With rev-vdW-DF2, we obtain for adsorbed CpHf(NMe2)3 on an adsorbate-free Al(111) surface (coverage 0.91 per nm², intact) a shortest bond from adsorbate N to surface Al of 2.09 Å. With HSE06, we obtain for O-site vacancy in amorphous quaternary In–Ga–Zn–O, In:Ga:Zn = 4:1:1 (mean over 6 sites with 4 In around the O site) (remark: a learned potential made the glass; not checked against measurements; the RPA puts such levels lower in energy; some of its traps are shallow in r2SCAN, and may ionise in a larger cell; leaves out sites that trap nothing; at some sites another trap is over 1 eV lower) a transition level below conduction band (+2/0, after any downhill hop at each charge) of -0.59 eV. Calculations on an O atom (neighbours Ga at 1.78 Å (which has 4 O), Zn at 1.89 Å (4 O), Zn at 1.96 Å (6 O); 3.32 Å from the defect) at an O vacancy (charge +2; the missing O was bonded to 1 Ga and 2 Zn; nearest metals Ga at 2.0 Å, Ga at 3.0 Å, Zn at 3.0 Å, Zn at 3.0 Å and Ga at 3.1 Å) in amorphous InGaZnO4 (cooled at 270 K/ps) (1 eV broadening, energy scale calibrated to ZnO's measured peak) with r²SCAN with half a core hole (remark: not checked against measurements; a learned potential made the glass; includes a lasting rearrangement of the glass) yield a peak cross-section of the O K-edge absorption (1st of 3 peaks) of 0.74 Mb, a peak cross-section of the O K-edge absorption (2nd of 3 peaks) of 1.37 Mb and a peak cross-section of the O K-edge absorption (3rd of 3 peaks) of 0.67 Mb. With r²SCAN+rVV10, we obtain for acetylacetone (enol) adsorbed on AlN(10-10), with one NH2 on each top Al and one H on each top N (coverage 1.08 per nm², intact) (remark: at best metastable, as a reacted form is lower in r2SCAN+rVV10) a deformation energy of the surface of 0.01 eV, a deformation energy of the adsorbate of 0.01 eV, an interaction energy of the deformed adsorbate and surface of -0.55 eV and a nonlocal dispersion term of the adsorption energy of -0.34 eV. With RPBE//rev-vdW-DF2, we obtain for the dissociation of surface-bound SiI₃OC(CH₃)(CHC(CH₃)(O)) into surface-bound acetylacetonate (acac) and SiI₃ on Ni/Si-terminated NiSi(010) (axes b < a < c) (acac: acetylacetonate) (remark: not checked against measurements; a lower, chelated state may have been missed; an adsorbate has partly split; may include a sideways shift of the top layer, which this method favours) a reaction energy (each species adsorbed separately) of -1.37 eV. With HSE06, we obtain for a defect pair of the C self-interstitial and substitutional vanadium on the Si site in 4H-silicon carbide (in its lowest form at each charge) (remark: the spin is unsure; not checked against measurements) a relaxation volume (charge +1, Fermi level at the valence band top) of 12.4 Å³, a relaxation volume (charge +1, Fermi level at the conduction band bottom) of 12.7 Å³, a slope of the formation energy with tensile biaxial strain in the (001) plane (charge +1, Fermi level at the valence band top) of -304 meV/% and a slope of the formation energy with tensile strain under uniaxial stress along [100] (charge +1, Fermi level at the valence band top) of -120 meV/%. Calculations on a defect pair of an O monovacancy and substitutional Sr on the Hf site in monoclinic hafnia (space group P2₁/c) (charge +1, spin 1/2, on the O site with 3 Hf at a mean 2.08 Å, about C1 symmetry, nucleus: O with 3 Hf at 2.04 to 2.20 Å, 2.97 Å from the atom with the most spin) with r²SCAN on HSE06 geometries (remark: this charge is never the stable one; in a test radical the isotropic part was over 25% off the all-electron value) yield an isotropic ¹⁷O hyperfine coupling a of -4.10 MHz and an axial ¹⁷O hyperfine coupling b (A∥ = a + 2b) of -4.36 MHz. Calculations on a freestanding (010)-oriented ZrO₂ thin film 2 cation layers thick, cut from the ferroelectric orthorhombic Pca2_1 phase (polar axis c, with 2 × (O replaced by 2 F) on each face per 27 Å² cell) with one-shot HSE06 on r²SCAN+rVV10 orbitals and geometries (remark: not checked against measurements; it may have no barrier to the lower form; only metastable; the k-mesh can miss a band edge) yield an ionisation energy (mean of both faces) of 11.11 eV, an electron affinity (mean of both faces) of 4.30 eV and a calculated band gap (counting any surface states) of 6.81 eV. With r²SCAN, we obtain for a Ga atom (with a share of the trapped electrons; neighbours O at 1.93, 1.94, 1.97 and 2.06 Å; nearest metal In at 2.72 Å; 1.79 Å from the defect) at an O vacancy with one H 3.3 Å away (charge -1; as H on metal; the missing O was bonded to 2 Ga and 1 Zn; the metals nearest to the vacant site are In at 1.5 Å, Ga at 1.8 Å, Zn at 2.1 Å, In at 3.2 Å and Ga at 3.3 Å) in amorphous InGaZnO_x (In/Ga/Zn molar ratio 1/2/1) (remark: such values missed their lab check; a learned potential made the glass; metals trap two of the electrons, and in HSE06 such forms are almost never as stable as charge +1) a quadrupole coupling C_Q of ⁷¹Ga of 6.5 MHz and a field-gradient asymmetry η of 0.81. Calculations on substitutional La on the Ga site in gallium(III) nitride (neutral) with PBEsol (partly with r²SCAN force constants) + T-matrix (remark: not checked against measurements; from a small supercell, whose images affect the defect strongly) yield a lowest resonant phonon-scattering frequency (sharp or broad, from the scattering phase shifts) of 2.5 THz. Calculations on W_Ti at the coincidence-site interface between C54 TiSi₂(001) and 3C-SiC(111) terminated by Si (one solute atom per 0.59 nm², matched at 3:7 surface cells, rotated by 10.7°, SiC strained by 1.6% and 1%, with a the shortest axis and c the longest) with RPBE (remark: the same calculation in r2SCAN missed its lab check; an idealized interface, with no sites tried inside the SiC) yield a Rice-Wang change in the work of separation per solute atom (negative if embrittling) (solute on the TiSi2 fracture surface) of 0.11 eV. With HSE06, we obtain for substitutional Nb on the In site in indium(III) phosphide (in its lowest form at each charge) an isotropic principal value of the elastic dipole (positive if it expands the crystal) (charge 0) of -1.5 eV. Calculations on interstitial Fe in Zr (space group P63/mmc) with r²SCAN yield a magnetic moment of Fe of 0 μB, a relaxation volume of 12.5 Å³ and a shortest Fe-Zr distance of 2.40 Å. With PBEsol on r²SCAN+rVV10 geometries, we obtain for Fe replacing Zn at the 180° (213̄0) DW in wurtzite-phase ZnO (an IDB* with a kink every 2½ cells, whose step moves those kinks, charge +1, one defect per 89 Å² of wall) (remark: not checked against measurements; uncorrected for its images' field, which can attract the wall) a binding energy to the wall (positive if they attract) of 0.080 eV and a size of its energy difference between the two domains of 0.001 eV. Calculations on substitutional Sc on the Ta site in tantalum monocarbide (space group Fm3̄m) (rich limits set by the pure elements or spontaneous vacancies, ignoring other compounds) with optB86b-vdW on r²SCAN geometries (remark: not checked against measurements) yield a solution energy (Ta-rich, Sc from bulk Sc) of -1.93 eV and a solution energy (C-rich, Sc from bulk Sc) of -2.52 eV. With LAK ΔSCF on r²SCAN geometries, we obtain for an In atom (neighbours O at 2.14, 2.15, 2.17, 2.21 and 2.21 Å; H at 1.87 Å; nearest metal Ga at 3.08 Å; 1.87 Å from the defect) at an O vacancy holding one H (charge +1; as H on metal; the missing O was bonded to 2 In and 1 Ga; nearest metals In at 1.9 Å, In at 2.1 Å, Ga at 2.7 Å, Ga at 3.1 Å and Ga at 3.4 Å) in amorphous InGaZnO_x (In/Ga/Zn molar ratio 3/2/1) (remark: not checked against measurements; a learned potential made the glass; without the cell's charged background, about 0.2 eV higher per unit of positive charge) a core-level In 3d binding-energy shift (relative to its element's mean in the defect-free film) of -0.14 eV.